First-principles data

* bare Ru(0001) surface, surface Ru atom (bonded to 9 Ru, and to C and Ru of the adsorbate; 0.1 Å above the adsorbate-free surface's top heavy atom) beside intact adsorbed RuCp2, surface concentration Γ = 0.99 nm⁻²: r²SCAN+rVV10 (remark: partly dissociated, with a bond stretched by over 18%) shortest Ru–Ru bond length 2.65 angstrom, maximum Ru–Ru bond length 2.76 angstrom, r(Ru_surf–C_ads) 2.14 angstrom, surface–adsorbate Ru–Ru bond distance 2.62 angstrom